Simulation summary

Q: What does ωB97M-V//ωB97X-D3(BJ) give for gaseous B(allyl)Cl2 (name: (allyl)dichloroborane)?
A: The C 2p weight in the excess-electron MO of the relaxed anion is 79 %, the H 1s weight in the excess-electron MO of the relaxed anion is 8 %, the B 2s weight in the excess-electron MO of the relaxed anion is 4 %, the Cl 3p weight in the excess-electron MO of the relaxed anion is 4 % and the RMS radius of the excess-electron orbital in the relaxed anion is 1.7 Å.

Task: estimate the ωB97M-V//ωB97X-D3(BJ) result for gaseous AgCl(CNMe) (name: chloro(methyl isocyanide)silver).
Answer: C 2p weight in the excess-electron MO of the relaxed anion 63 %, N 2p weight in the excess-electron MO of the relaxed anion 11 %, Ag 5s weight in the excess-electron MO of the relaxed anion 9 %, excess-electron orbital weight outside the occupied free-atom shells (relaxed anion) 5 % and RMS radius of the excess-electron orbital in the relaxed anion 2.0 Å

Task: estimate the ωB97M-V//ωB97X-D3(BJ) result for gaseous Mo(CO)4(NMe3) (name: tetracarbonyl(trimethylamine)molybdenum).
Answer: C 2p weight in the excess-electron MO of the relaxed anion 41 %, Mo 4d weight in the excess-electron MO of the relaxed anion 24 %, O 2p weight in the excess-electron MO of the relaxed anion 16 %, Mo 5s weight in the excess-electron MO of the relaxed anion 5 %, C 2s weight in the excess-electron MO of the relaxed anion 5 % and excess-electron orbital weight outside the occupied free-atom shells (relaxed anion) 9 %

Q: What does ωB97M-V//ωB97X-D3(BJ) give for gaseous CF3C≡CH (name: 3,3,3-trifluoropropyne) (remark: the ion is at best metastable)?
A: The C 2p weight in the excess-electron MO of the relaxed anion is 71 %, the C 2s weight in the excess-electron MO of the relaxed anion is 13 %, the excess-electron orbital weight outside the occupied free-atom shells (relaxed anion) is 11 % and the RMS radius of the excess-electron orbital in the relaxed anion is 1.8 Å.

Task: estimate the ωB97M-V//ωB97X-D3(BJ) result for gaseous BH3(py) (name: trihydrido(pyridine)boron).
Answer: C 2p weight in the excess-electron MO of the relaxed anion 70 %, N 2p weight in the excess-electron MO of the relaxed anion 24 % and RMS radius of the excess-electron orbital in the relaxed anion 2.1 Å

Task: estimate the ωB97M-V//ωB97X-D3(BJ) result for gaseous MnH(CO)2 (name: dicarbonylhydridomanganese) (remark: spin-contaminated).
Answer: C 2p weight in the excess-electron MO of the relaxed anion 44 %, O 2p weight in the excess-electron MO of the relaxed anion 25 %, Mn 3d weight in the excess-electron MO of the relaxed anion 25 %, excess-electron orbital weight outside the occupied free-atom shells (relaxed anion) 6 % and RMS radius of the excess-electron orbital in the relaxed anion 1.8 Å

Task: estimate the ωB97M-V//ωB97X-D3(BJ) result for gaseous CF3CHO (name: trifluoroacetaldehyde).
Answer: C 2p weight in the excess-electron MO of the relaxed anion 53 %, O 2p weight in the excess-electron MO of the relaxed anion 35 %, F 2p weight in the excess-electron MO of the relaxed anion 6 %, excess-electron orbital weight outside the occupied free-atom shells (relaxed anion) 5 % and RMS radius of the excess-electron orbital in the relaxed anion 1.5 Å

Task: estimate the ωB97M-V//ωB97X-D3(BJ) result for gaseous Cu(hfac)(vtms) (name: (hexafluoroacetylacetonato)(vinyltrimethylsilane)copper).
Answer: C 2p weight in the excess-electron MO of the relaxed anion 60 %, O 2p weight in the excess-electron MO of the relaxed anion 30 %, F 2p weight in the excess-electron MO of the relaxed anion 5 %, excess-electron orbital weight outside the occupied free-atom shells (relaxed anion) 4 % and RMS radius of the excess-electron orbital in the relaxed anion 2.0 Å

Q: What does ωB97M-V//ωB97X-D3(BJ) give for gaseous BMe2(OAc) (name: (acetato)dimethylborane) (remark: the ion is at best metastable)?
A: The C 2p weight in the excess-electron MO of the relaxed anion is 47 %, the O 2p weight in the excess-electron MO of the relaxed anion is 29 %, the C 2s weight in the excess-electron MO of the relaxed anion is 8 %, the H 1s weight in the excess-electron MO of the relaxed anion is 7 %, the excess-electron orbital weight outside the occupied free-atom shells (relaxed anion) is 6 % and the RMS radius of the excess-electron orbital in the relaxed anion is 1.8 Å.

Task: estimate the ωB97M-V//ωB97X-D3(BJ) result for gaseous Ir(C5Me5)(CO)2 (name: dicarbonyl(pentamethylcyclopentadienyl)iridium) (remark: the ion is at best metastable).
Answer: C 2p weight in the excess-electron MO of the relaxed anion 44 %, Ir 5d weight in the excess-electron MO of the relaxed anion 23 %, O 2p weight in the excess-electron MO of the relaxed anion 12 %, C 2s weight in the excess-electron MO of the relaxed anion 10 %, excess-electron orbital weight outside the occupied free-atom shells (relaxed anion) 8 % and RMS radius of the excess-electron orbital in the relaxed anion 2.3 Å

Task: estimate the ωB97M-V//ωB97X-D3(BJ) result for gaseous Ru(CO)4(PH3) (name: tetracarbonyl(phosphine)ruthenium) (remark: the ion is at best metastable).
Answer: C 2p weight in the excess-electron MO of the relaxed anion 42 %, O 2p weight in the excess-electron MO of the relaxed anion 22 %, Ru 4d weight in the excess-electron MO of the relaxed anion 16 %, C 2s weight in the excess-electron MO of the relaxed anion 8 %, excess-electron orbital weight outside the occupied free-atom shells (relaxed anion) 5 % and RMS radius of the excess-electron orbital in the relaxed anion 2.0 Å

Task: estimate the ωB97M-V//ωB97X-D3(BJ) result for gaseous Mo(CO)3(PF3) (name: tricarbonyl(trifluorophosphine)molybdenum).
Answer: C 2p weight in the excess-electron MO of the relaxed anion 34 %, Mo 4d weight in the excess-electron MO of the relaxed anion 24 %, Mo 5s weight in the excess-electron MO of the relaxed anion 14 %, O 2p weight in the excess-electron MO of the relaxed anion 13 %, P 3s weight in the excess-electron MO of the relaxed anion 4 % and excess-electron orbital weight outside the occupied free-atom shells (relaxed anion) 7 %

Task: estimate the ωB97M-V//ωB97X-D3(BJ) result for gaseous Ga(hfac) (name: (hexafluoroacetylacetonato)gallium).
Answer: C 2p weight in the excess-electron MO of the relaxed anion 62 %, O 2p weight in the excess-electron MO of the relaxed anion 28 %, F 2p weight in the excess-electron MO of the relaxed anion 5 %, excess-electron orbital weight outside the occupied free-atom shells (relaxed anion) 4 % and RMS radius of the excess-electron orbital in the relaxed anion 2.0 Å

Q: What does ωB97M-V//ωB97X-D3(BJ) give for gaseous Pt(acac)2 (name: bis(acetylacetonato)platinum)?
A: The C 2p weight in the excess-electron MO of the relaxed anion is 60 %, the O 2p weight in the excess-electron MO of the relaxed anion is 24 %, the H 1s weight in the excess-electron MO of the relaxed anion is 9 %, the excess-electron orbital weight outside the occupied free-atom shells (relaxed anion) is 5 % and the RMS radius of the excess-electron orbital in the relaxed anion is 2.1 Å.

Q: What does ωB97M-V//ωB97X-D3(BJ) give for gaseous AuCl(C2H4) (name: chloro(ethylene)gold)?
A: The C 2p weight in the excess-electron MO of the relaxed anion is 74 %, the Au 6s weight in the excess-electron MO of the relaxed anion is 16 % and the RMS radius of the excess-electron orbital in the relaxed anion is 2.0 Å.

Task: estimate the ωB97M-V//ωB97X-D3(BJ) result for gaseous HfCl4(NCMe) (name: (acetonitrile)tetrachlorohafnium).
Answer: C 2p weight in the excess-electron MO of the relaxed anion 36 %, N 2p weight in the excess-electron MO of the relaxed anion 27 %, Hf 5d weight in the excess-electron MO of the relaxed anion 12 %, C 2s weight in the excess-electron MO of the relaxed anion 9 %, Cl 3p weight in the excess-electron MO of the relaxed anion 5 % and excess-electron orbital weight outside the occupied free-atom shells (relaxed anion) 6 %

Task: estimate the ωB97M-V//ωB97X-D3(BJ) result for gaseous HfCl4(py) (name: tetrachloro(pyridine)hafnium).
Answer: C 2p weight in the excess-electron MO of the relaxed anion 70 %, N 2p weight in the excess-electron MO of the relaxed anion 18 %, Hf 5d weight in the excess-electron MO of the relaxed anion 8 % and RMS radius of the excess-electron orbital in the relaxed anion 2.2 Å

Q: What does ωB97M-V//ωB97X-D3(BJ) give for gaseous AlH3(CO) (name: carbonyltrihydridoaluminium)?
A: The C 2p weight in the excess-electron MO of the relaxed anion is 57 %, the O 2p weight in the excess-electron MO of the relaxed anion is 26 %, the H 1s weight in the excess-electron MO of the relaxed anion is 6 %, the excess-electron orbital weight outside the occupied free-atom shells (relaxed anion) is 8 % and the RMS radius of the excess-electron orbital in the relaxed anion is 1.7 Å.

Task: estimate the ωB97M-V//ωB97X-D3(BJ) result for gaseous TaF5(C2H4) (name: (ethylene)pentafluorotantalum).
Answer: C 2p weight in the excess-electron MO of the relaxed anion 45 %, Ta 5d weight in the excess-electron MO of the relaxed anion 33 %, F 2p weight in the excess-electron MO of the relaxed anion 14 %, excess-electron orbital weight outside the occupied free-atom shells (relaxed anion) 5 % and RMS radius of the excess-electron orbital in the relaxed anion 1.8 Å

Task: estimate the ωB97M-V//ωB97X-D3(BJ) result for gaseous CH2Br (name: bromomethyl radical).
Answer: C 2p weight in the excess-electron MO of the relaxed anion 68 %, C 2s weight in the excess-electron MO of the relaxed anion 14 %, Br 4p weight in the excess-electron MO of the relaxed anion 14 % and RMS radius of the excess-electron orbital in the relaxed anion 1.6 Å